Computed values

ScInO3 (R-3) was studied in G₀W₀@r2SCAN, with spin-orbit coupling where it matters, averaged at 300 K, over all directions, where its G₀W₀ mean hole effective mass m_h* equals 2.35 m0.

Within r2SCAN+D4, orthorhombic La₂HPO₂ (Cmcm) is found to have a mass density of 5.44 g/cm³ and a decomposition energy ΔE_d (compound minus competing phases) of 2 meV per atom.

rhombohedral Cu₃₇In₃Ga₆Si₆ (R3m) was studied in r2SCAN, where its E_form equals -0.04 eV/atom.

Within r2SCAN, Y3Ni2B6 (Immm) is found to have an E_form of -0.55 eV/atom.

PtSe (P42/mmc) was studied in r2SCAN, where its mass density equals 10.51 g/cm³, its decomposition energy ΔE_d (compound minus competing phases) equals 17 meV per atom and its cohesive energy equals 4.48 eV/atom.

Within AMSET without the carriers' screening of phonons (r2SCAN's bands fitted to HSE06's, with spin-orbit coupling), tetragonal Ag₂GaAlTe₄ (I-4) (temperature: 600, bands: hse06, carriers: electrons, doping: 19) is found to have an electron POP scattering rate at 600 K (undoped crystal) of 33.7 per ps and a Seebeck coefficient calculated with AMSET at 600 K and an electron concentration of 10¹⁹ cm⁻³ of -157 uV/K.

Within HSE06+D3, trigonal GaSi₂Se (P-3m1) (temperature: 300) is found to have a lattice thermal conductivity along the most conductive direction at 300 K from the Boltzmann transport equation with HSE06 of 30.86 W/(m K), an average isotopically pure lattice thermal conductivity at 300 K (BTE, HSE06) of 22.75 W/(m K), a relative contribution of four-phonon processes to the scattering of heat-carrying modes at 300 K, from the Boltzmann transport equation with HSE06 of 7.3 %, a Λ at κ_cum/κ_L = 0.5 (HSE06 phonon BTE, 300 K) of 88.3 nm, a 300 K lattice thermal conductivity (LTC) along a from the Peierls–Boltzmann equation using HSE06 of 30.86 W/(m K) and a κ_L along b at 300 K (BTE, HSE06) of 30.86 W/(m K).

Within r2SCAN, monoclinic InGa₂Se₄ (Cc) is found to have an E_form of -0.67 eV/atom.